First-principles data

PBE run on Fe₂Pt₃Ni₃ in Cmmm, No. 65, under an applied pressure of 20 GPa finished: mean density of states in a window of roughly ±0.2 eV centred on EF = 0.833 states/eV per atom, spin polarization near EF = -53.36 %, maximum spin magnetic moment on a single atom = 2.991 Bohr magnetons
PBE run on Ta2VSi6 in C222 finished: mean density of states in a window of roughly ±0.2 eV centred on EF = 0.401 states/eV per atom
PBEsol run on Cr₃MoAs₄ in P2/m, No. 10 finished: mean density of states in a window of roughly ±0.2 eV centred on EF = 0.725 states/eV per atom, spin polarization near EF = 27.00 %, maximum spin magnetic moment on a single atom = 2.390 Bohr magnetons
PBEsol run on CoNi3Ge2Si2 in Pm, on the lattice of CoPt3Ge2Si2 finished: mean density of states in a window of roughly ±0.2 eV centred on EF = 0.406 states/eV per atom
PBE run on HfTiB2 in P21/m, -1% biaxial strain in the (001) plane finished: mean density of states in a window of roughly ±0.2 eV centred on EF = 0.501 states/eV per atom, E_strain = 3.735 meV atom⁻¹, mean in-plane stress (negative in compression) = -4.626 GPa
optB88-vdW run on CoAg₂Cu in P2/m, No. 10, +1.6% equibiaxial strain in (010), other strain components zero finished: mean density of states in a window of roughly ±0.2 eV centred on EF = 0.924 states/eV per atom, mean Fermi speed = 2.904 10⁵ m/s, spin polarization near EF = -67.06 %, maximum spin magnetic moment on a single atom = 1.539 Bohr magnetons
PBE run on bismuth in P4/nmm, No. 129 finished: mean density of states in a window of roughly ±0.2 eV centred on EF = 0.565 states/eV per atom
WC run on CsCl-type NiZr finished: mean density of states in a window of roughly ±0.2 eV centred on EF = 1.111 states/eV per atom, mean Fermi speed = 4.496 10⁵ m/s
PBE run on Zr₃Sn in Fm3̄m, No. 225 finished: mean density of states in a window of roughly ±0.2 eV centred on EF = 1.528 states/eV per atom, mean Fermi speed = 2.217 10⁵ m/s
PBEsol run on Au₄GeSiSb₄ in Amm2, No. 38 (remark: doubtful) finished: mean density of states in a window of roughly ±0.2 eV centred on EF = 0.367 states/eV per atom
LAK run on CaAgGaSb2 in P3m1 finished: mean density of states in a window of roughly ±0.2 eV centred on EF = 0.213 states/eV per atom
WC run on PdNiPb in P4/nmm, No. 129 finished: mean density of states in a window of roughly ±0.2 eV centred on EF = 0.576 states/eV per atom